- reaction Mo(CH2CHCH2)Cp(CO)2* + H* → MoCp(CO)2* + CH3CHCH2* on Mo(321): optB88-vdW//rev-vdW-DF2 (remark: the same calculation in rev-vdW-DF2 missed its lab check; the saddle is only one stage's, and another may be higher; a lower path, on which other bonds change too, may exist; the barrier may be far too high, as the path may not begin at the reactant's lowest pose; DFT didn't follow the whole path) transition-state energy relative to the separately adsorbed reactants 1.84 eV
- reaction of adsorbed N,N'-dimethylacetamidinate with adsorbed NH3 to give adsorbed N,N'-dimethylacetamidine and adsorbed NH2 on Ru(10-11), HMe-amd: N,N'-dimethylacetamidine, Me-amd: N,N'-dimethylacetamidinate: RPBE//rev-vdW-DF2 (remark: the barrier may be too low, as DFT didn't follow the whole path) transition-state energy relative to the separately adsorbed reactants 1.09 eV
- reaction Rh(acac)(cod)* + H* → Rh(cod)* + Hacac* on Rh(111) precovered with 10.2 H per nm², 1.57 nm² cell, Hacac: acetylacetone (enol), acac: acetylacetonate, cod: 1,5-cyclooctadiene: r²SCAN+rVV10//rev-vdW-DF2 (remark: the same calculation in rev-vdW-DF2 missed its lab check on clean surfaces' barriers; the barrier may be too low, as DFT didn't follow the whole path; DFT didn't follow the whole path; the slab's lower magnetic state isn't used) transition-state energy relative to the separately adsorbed reactants 1.48 eV
- elementary step CHCC(C)CHCHC* + O* → CCHCHC(C)CC* + OH* on Ir(211): optB88-vdW//rev-vdW-DF2 (remark: the same calculation in rev-vdW-DF2 missed its lab check) transition-state energy relative to the separately adsorbed reactants 1.66 eV
- reaction of adsorbed N,N'-dimethylacetamidinate with adsorbed NH3 to give adsorbed N,N'-dimethylacetamidine and adsorbed NH2 on Ni(111), HMe-amd: N,N'-dimethylacetamidine, Me-amd: N,N'-dimethylacetamidinate: r²SCAN+rVV10//rev-vdW-DF2 (remark: the same calculation in rev-vdW-DF2 missed its lab check) transition-state energy relative to the separately adsorbed reactants 0.98 eV
- elementary step MoBr2(ads) + H(ads) → MoBr(ads) + HBr(ads) on tetragonal MoSi2(112) with Si termination: optB88-vdW//rev-vdW-DF2 (remark: the same calculation in rev-vdW-DF2 missed its lab check) transition-state energy relative to the separately adsorbed reactants 1.89 eV
- Langmuir–Hinshelwood step H2* + I* → HI* + H* on Al-terminated Al3Ti(110): rev-vdW-DF2 (remark: this method missed its lab check) transition-state energy relative to the separately adsorbed reactants 1.47 eV
- elementary step CCHCH2CH(O)CHC* + O* → CCHCH(O)CH2CC* + OH* on W(110): r²SCAN+rVV10//rev-vdW-DF2 (remark: the same calculation in rev-vdW-DF2 missed its lab check) transition-state energy relative to the separately adsorbed reactants 1.60 eV
- reaction Sc(acac)* + H* → Sc* + Hacac* on Sc/Si-terminated ScSi(010) (axes c < a < b), Hacac: acetylacetone (enol), acac: acetylacetonate: r²SCAN+rVV10//rev-vdW-DF2 (remark: the same calculation in rev-vdW-DF2 missed its lab check; the program warned about an electronic state; the saddle is only one stage's, and another may be higher; DFT didn't follow the whole path) transition-state energy relative to the separately adsorbed reactants 3.53 eV
- the reaction H2* + F* → HF* + H* on Si-terminated C49-TiSi2(021) (axes a < c < b): RPBE//rev-vdW-DF2 transition-state energy relative to the separately adsorbed reactants 1.33 eV
- surface reaction HCl(ads) + O(ads) → OH(ads) + Cl(ads) on Si-terminated IrSi(011) (b < a < c setting): rev-vdW-DF2 (remark: this method missed its lab check) transition-state energy relative to the separately adsorbed reactants 0.12 eV